When the sublimation 1/2 Ga2(C11H23NO3)2(Me)2(s) → GaC12H26NO3(g) (C11H23NO3 has SMILES COCCN(CC(C)(C)[O-])CC(C)(C)[O-]) (hypothetical molecular crystal built by substitution in the Al analogue's structure, P$\bar{1}$, 1 f.u. in the primitive cell) is calculated with rev-vdW-DF2 (remark: this method missed its lab check on differences between like compounds; probably too high, as the crystal has no thermal expansion or disorder), the ΔS$_{sub}$(298 K, 1 bar) is 251 J/(mol K).
We ran DFT-r2SCAN on aluminum arsenide in F$\bar{4}$3m (sheared along [1$\bar{1}$0] on (110), cell otherwise free to relax) and found that its min. phonon freq. (45.5% shear strain, small-supercell q-points, excl. Γ acoustic modes, imaginary if < 0) is 1.23 THz.
We ran RPBE//r2SCAN+rVV10 on the reaction Ge2H5* → GeH2* + GeH3* (decomposition of an adsorbed fragment; the group's GeH3 moves to a surface Si atom that is three or more bonds from its site, and its Ge atom bonds to a surface Ge atom that is two bonds from its site) at the two atoms of one dimer (Si-Ge2H5 and Si-H) on otherwise clean Si0.5Ge0.5(001)-2×1, strained to the lattice of Si (−2.0%) (2.36 nm² cell) (remark: r2SCAN+rVV10 missed its lab check on barriers; a bare dimer is flat rather than buckled in some state; a state with two lone dangling bonds may have a lower, spin-polarized form; one random arrangement of the alloy; other bonds change too; the forward barrier counts from a state in which a bond has already changed; the surface rearranged as it relaxed) and found that its activation energy from the start of the reaction path is 1.44 eV and its reverse reaction barrier measured from an intermediate is 0.57 eV.
We ran rev-vdW-DF2 on Hf(CH3O)(MeCp)2 adsorbed on Si-terminated HfSi(210) (axes b < c < a) (remark: this method missed its lab check) and found that its formation energy relative to Hf(s), CH$_{4}$(g), H$_{2}$O(g) and H$_{2}$(g) is 8.61 eV.
We ran r2SCAN+rVV10 on a gain peak (mostly the antisymmetric Si-O stretch of O bonded to two Si) in the infrared difference spectrum (after less before, reacting groups only, field normal to the surface, 20 cm-1 line width) of the step O-H* + SiMe3(NC4H8) → O-SiMe2(NC4H8)* + CH4 on hydroxylated (101) face of α-cristobalite SiO$_{2}$ with 4.9 OH nm⁻² present as single silanols (1.6 nm² surface cell) (remark: not checked against measurements; the product may have lower forms) and found that its increase in infrared intensity per cell (equivalent single line of the same height) is 280 km/mol.
When Mn 5-mer on clean Si(100) reconstructed p(2×2) with buckled dimers (unreacted with the surface) is calculated with rev-vdW-DF2 (remark: the same calculation in r2SCAN+rVV10 missed its lab check; an atom lies within the surface; may include a change of the surface itself; the flat form isn't level), the E(heaped or upright) − E(flat-lying) is 0.63 eV.
We ran r2SCAN+rVV10//rev-vdW-DF2 on nitrogen adatom on CO-precovered ruthenium (0001) (9.8 × 10¹⁴ CO per cm²) (supercell area of 1.02 nm²) (remark: the same calculation in rev-vdW-DF2 missed its lab check on clean surfaces) and found that its formation energy ΔE$_{f}$ with respect to gaseous NH$_{3}$ and H$_{2}$ is 0.25 eV and its change in adsorption energy relative to the clean surface (positive = weaker binding) is 0.63 eV.
We ran DFT-HSE06 on interstitial H near the interface of Si$_{3}$N$_{4}$ with GaN of either polarity (a-Si$_{3}$N$_{4}$/GaN(0001) (Ga face) interface 1, 1.0 Å into the a-Si$_{3}$N$_{4}$, 1 N bonded at q = +1, 1 Si bonded at q = -1) (remark: one site in one model; a metastable level; the defect moves or rebonds away from this site; this method missed its lab check) and found that its defect transition level (0/-1) above E$_{V}$ of GaN is 1.37 eV, its trap level (0/-1) below E$_{C}$ of GaN is 1.84 eV, its trap energy E$_{T}$ − E$_{V}$ for the 0/-1 transition, with respect to the a-Si$_{3}$N$_{4}$ valence band is 0.87 eV and its CTL (0/-1) depth below the a-Si$_{3}$N$_{4}$ CBM is 3.58 eV.
When the aqueous cleavage of the B-N bond of B(NH2)(OH)-NHB(NH2)2 (a cluster model of boron nitride) by water (3 further explicit waters, in pure water, associative path) is calculated with ωB97M-V/SMD//B3LYP-D4 (remark: this method missed its lab check), the ΔG(separated reactants → adduct Int4) at 25 °C is 26.7 kJ mol⁻¹, the Gibbs energy change from the separated reactants to the fifth transition state (B–N bond rupture) at 25 °C is 40.6 kJ mol⁻¹ and the ΔG of the product complex vs. separated reactants (25 °C) is -6.2 kJ mol⁻¹.
When Cl_O in amorphous Ga-Zn oxide (Ga:Zn = 1:1) (at an O position whose bonds measured 1.83 and 1.84 Å to Ga and 1.98 Å to Zn before the defect was introduced) is calculated with DD-PBE0 (remark: a learned potential made the glass; not checked against measurements; one site in one model; includes a lasting rearrangement of the glass), the reaction energy for filling the oxygen vacancy with ½Cl$_{2}$ (charge state 0 → +1, Fermi level at the CBM, negative if favorable) is -0.89 eV.
We ran HSE06 ΔSCF on r2SCAN+rVV10 geometries on an O atom (in HO2; bonded to H and O; donating an H bond to S) of reacted O3 (split into HO2 (with H from the slab, on S) and HOS (with SH from the slab, on Zn)) on zinc-blende ZnS(110) with 1 H$_{2}$S per top Zn (⅓ dissociated into SH and H) (at a coverage of 0.82/nm²) (remark: not checked against measurements; the surface is metastable, as it has a lower form; other products may be lower; less sure, as electrons probably drifted into a level that the hole pulls down) and found that its core-level O 1s binding-energy shift relative to O bonded to 2 O in gaseous O$_{3}$ is -9.40 eV.
We ran DFT-r2SCAN on Cr diffusing by the vacancy mechanism in ditungsten carbide in P$\bar{3}$1m (replacing tungsten, with a tungsten-site vacancy as its partner) (remark: this method missed its lab check) and found that its diffusion activation energy at constant vacancy concentration is 2.61 eV.
We ran HSE06 on r2SCAN+rVV10 geometries on 2H-MoTe2 (P63/mmc) with As on 6.25% of the Te sites (1.6×10²¹ cm⁻³) (bulk layered crystal, periodic array of neutral dopants, at the undoped r2SCAN+rVV10 lattice, no spin-orbit coupling) (remark: not checked against measurements; its carriers are neither clearly free nor bound; the valence band edge is ill-defined) and found that its ΔE on doping of the lowest split VBM level is -0.406 eV, its VBM spectral weight (lowest split component) is 38 %, its E$_{v}$(doped) − E$_{v}$(undoped) for the second-lowest sublevel of the split edge is 0.603 eV and its weight of the second-lowest split VBM level in the spectral function is 57 %.
When the reaction Si-H + H2S → Si-SH + H2 of one molecule with one Si-H bond in hydrogenated amorphous silicon carbide (SiC:H) with 42% H (modelled as Si40C44H60) (at one 1.49 Å bond picked as typical, with the attacked Si bonded to 2 H and 2 C, and the leaving H to 1 Si, with the molecule beside it, before it reacts) is calculated with r2SCAN+rVV10 (remark: the glass is a bond-switching model), the Bader charge on the attacked Si atom is 2.70 e, the Bader charge on the leaving H atom is -0.68 e, the net Bader charge on the reacting molecule's S is 0.10 e and the QTAIM charge of the transferred H atom is -0.03 e.
We ran r2SCAN on HSE06 geometries on Al on Y's site next to Al on Y's site in cubic Y2O3 in Ia-3 (charge +1, spin 1/2, on the Y site with 6 O at a mean 2.28 Å and the Y site with 6 O at a mean 2.28 Å, about C1 symmetry, nucleus: Al with 5 O at 1.85 to 1.97 Å, part of the defect, 1.97 Å from the atom with the most spin) (remark: a lower, rearranged state exists; the isotropic part lacks core polarization) and found that its ²⁷Al isotropic hyperfine coupling constant is -20.9 MHz and its b(²⁷Al) = (A$_{∥}$ − A$_{iso}$)/2 is 0.70 MHz.
When an N atom (bonded to 3 H, and to Si of the surface; donating an H bond to N) of intact adsorbed NH3 on amorphous Si3N4 with 4.3 F and 4.3 NH per nm² (coverage 0.86 per nm²) is calculated with PBEsol ΔSCF on r2SCAN+rVV10 geometries (remark: not checked against measurements; one small patch, and a learned potential made the glass; the surface is metastable, as it has a lower form), the N 1s CLS relative to N coordinated to 3 H in an isolated NH$_{3}$ molecule is 0.61 eV.